Computed values

* Li₃ScMo₂Ir₆ (No. 164): r²SCAN+rVV10 V/N 13.9 Å^3/atom
* NaHoTe2 (R-3m): r²SCAN+rVV10 V/N 30.8 Å^3/atom